First-principles data

r²SCAN+rVV10 predicts that the Ni (111)/KMgF3 (110) interface (remark: this method failed a lab check: a work of adhesion's change between two substrates) has an interfacial work of separation of 0.63 J/m², a W_adh (upper limit 2 × metal surface energy) of 0.63 J/m² and an equilibrium contact angle of 138 deg.